{"compound": "1T-HfS2", "system": "B_S", "method": "r2SCAN+rVV10 with HSE06 band edges", "E(3+/+) - E_VBM [eV]": 1.08, "E_CBM - E(3+/+) [eV]": 0.77, "E(+/2-) - E_VBM [eV]": 1.54, "E_CBM - E(+/2-) [eV]": 0.31}
{"compound": "MgZnSe2", "space_group": "P-4m2", "system": "Bi on Mg's site, an ordered alloy", "method": "r2SCAN+rVV10 with HSE06 band edges + a polaron self-interaction correction", "remark": "spin-orbit coupling matters here, and is left out; the host's gap may be too narrow", "E(+/0) - E_VBM [eV]": 2.06, "E_CBM - E(+/0) [eV]": 0.88}
{"compound": "adjacent Nb-on-W and O-on-Se substitution pair in suspended monolayer 2H-WSe2", "method": "rev-vdW-DF2", "remark": "a carrier spreads over the cell; such values missed their lab check", "E(0/-) - E_VBM [eV]": 0.42, "E_CBM - E(0/-) [eV]": 1.18, "CTL (0/-1) w.r.t. vacuum [eV]": -4.90}
{"compound": "InP", "system": "In_P, charge-state-specific ground-state geometry", "method": "r2SCAN", "remark": "the spin is unsure", "E(+/0) - E_VBM [eV]": 0.50, "pressure coefficient of the (+1/0) transition level relative to the valence band maximum [meV/GPa]": -9, "d[EC − ε(+1/0)]/dP [meV/GPa]": 94}
{"compound": "ordered In0.25Al0.75As", "space_group": "P-43m, cubic", "system": "W_Al, ordered alloy", "method": "r2SCAN with HSE06 band edges", "remark": "spin-orbit coupling matters here, and is left out; less sure for a partly filled d or f shell", "E(+/0) - E_VBM [eV]": 1.28, "E_CBM - E(+/0) [eV]": 0.87, "E(0/-) - E_VBM [eV]": 1.98, "E_CBM - E(0/-) [eV]": 0.17}
{"compound": "4H-SiC", "space_group": "P63mc, hexagonal", "system": "Al_C, at the k site of C, total magnetic moment 0 μ_B for q = +5 and 1 μ_B for q = +4", "method": "HSE06", "remark": "it has rearranged away from the named sites; an unsure charge correction", "E(5+/4+) - E_VBM [eV]": 0.04, "E_CBM - E(5+/4+) [eV]": 3.10}
{"compound": "single interstitial Ir atom in a-HfSiO4", "system": "averaged over the lowest-energy site in each cell", "method": "DD-PBE0 on r2SCAN geometries", "remark": "not checked against measurements; a learned potential made the glass", "E(+/-) - E_VBM [eV]": 4.51}
{"compound": "cubic diamond (C)", "system": "(S_C–C_i) defect complex, charge-state-specific ground-state geometry", "method": "r2SCAN", "remark": "one charge would lose its carrier to a band", "E(2+/+) - E_VBM [eV]": -0.01, "pressure coefficient of the (+2/+1) transition level relative to the valence band maximum [meV/GPa]": 0, "d[EC − ε(+2/+1)]/dP [meV/GPa]": 5}
{"compound": "wurtzite GaN", "space_group": "P63mc", "system": "B on Ga's site next to Fe on Ga's site, net spin 5 μB at charge 0 and 4 μB at charge -1", "method": "HISS", "remark": "this method missed its lab check", "E(0/-) - E_VBM [eV]": 2.61, "E_CBM - E(0/-) [eV]": 1.45}
{"compound": "cubic Y2O3", "space_group": "Ia-3", "system": "vacancy of Y, on the Y site with 6 O neighbours at a mean 2.28 Å, net spin 2 μB at charge +1 and 1 μB at charge 0", "method": "r2SCAN", "remark": "this method missed its lab check", "E(+/0) - E_VBM [eV]": 0.30, "E_CBM - E(+/0) [eV]": 4.37}
{"compound": "bixbyite In2O3", "system": "F_i, μ_tot(q = 0) = 1 μB, μ_tot(q = -1) = 0 μB", "method": "HSE06", "E(0/-) - E_VBM [eV]": 0.99, "E_CBM - E(0/-) [eV]": 1.61}
{"compound": "CdTe", "system": "Vac_Cd, μ_tot(q = -1) = 1 μB, μ_tot(q = -2) = 0 μB", "method": "HISS", "remark": "one charge is never the lowest (negative U); this method missed its lab check", "E(-/2-) - E_VBM [eV]": 0.58, "E_CBM - E(-/2-) [eV]": 1.26}
{"compound": "B-Nb2O5", "space_group": "C2/c", "system": "interstitial Fe", "method": "r2SCAN with HSE06 band edges", "remark": "a lower state may be missing; less sure for a partly filled d or f shell; an unsure finite-size correction; a charge may not be stable; the host's gap is unsure", "E(5+/4+) - E_VBM [eV]": 1.29, "E_CBM - E(5+/4+) [eV]": 2.77}
{"compound": "Se-substitutional As in freestanding ML 1T-SnSe2", "method": "r2SCAN+rVV10", "remark": "one charge is never the lowest in HSE06 (negative U); such values missed their lab check", "E(0/-) - E_VBM [eV]": 0.58, "E_CBM - E(0/-) [eV]": 0.52, "CTL (0/-1) w.r.t. vacuum [eV]": -5.76}
{"compound": "α-quartz SiO2", "space_group": "P3221", "system": "Hf on Si's site next to interstitial F, net spin 1 μB at charge 0 and 0 μB at charge -1, in a metastable form at charge 0", "method": "DD-r2SCAN", "E(0/-) - E_VBM [eV]": 3.47, "E_CBM - E(0/-) [eV]": 7.11}
{"compound": "diamond cubic Si", "space_group": "Fd-3m", "system": "Bi on Si's site next to interstitial Ni, net spin 0 μB at charge +1 and 1 μB at charge 0", "method": "r2SCAN", "remark": "the pair isn't bound at some charges; depends on the cell's size; this method missed its lab check", "E(+/0) - E_VBM [eV]": 0.69, "E_CBM - E(+/0) [eV]": 0.08}